First-principles data

| Compound | Symmetry | Method | Remark | Result |
|---|---|---|---|---|
| MnV2O5 | Cc, no. 9 | PBE+U | - | formation energy from the elements -2.3 eV atom⁻¹ |
| DyRhIn5 | P4/mmm, no. 123 | r²SCAN | - | cell volume per atom 23 Å³/atom |
| Be3B2O6 | R3, no. 146 | r²SCAN | - | crystal density 3.08 g cm⁻³; cohesive energy per atom 6.46 eV atom⁻¹ |
| Li2CuAg2Al | I4/mmm | r²SCAN | - | net magnetic moment μ 0.0 μ_B/atom |
| Ho3TaN4 | Pm-3m | r²SCAN | - | cell volume per atom 13 Å³/atom |
| PbHfO3 (lead hafnate) | Pnma, no. 62 | PBE | - | formation energy from the elements -2.5 eV atom⁻¹ |
| La2FeAs4 | Fmm2, no. 42 | r²SCAN | - | cell volume per atom 24 Å³/atom |
| Pm4Lu2O9 | Cm | HSE06 | 4f levels left out | calculated smallest direct band-gap energy Eg,dir 5.33 eV |